Calculated properties

SnVO(PO4) (P-1, #2)
functional: r2SCAN+U
elastic stiffness C45: 16.5 GPa
elastic stiffness C46: 4.6 GPa
elastic stiffness C56: 0.5 GPa

C44H24N4 (P-1, #2)
functional: r2SCAN+rVV10 shifted to the HSE06 gap
real part of the refractive index at 589 nm with the electric field 38° off the a axis: 1.44
refractive index at 589 nm nearly normal to the ab plane: 2.05
index of refraction at 41° to the b-axis for a wavelength of 589 nm: 3.39

KBaCuH4 (P21/m, #11)
functional: DFT (r2SCAN)
electron m* (∥ b): 0.61 m₀
electron mass 7° off the ab-plane normal: 0.73 m₀
electron effective mass at 7° from the a axis: 1.1 m₀

Rh3Ir2Cu (P4/mmm, #123)
functional: DFT (r2SCAN)
Fermi-level density of states: 1.03 per eV per atom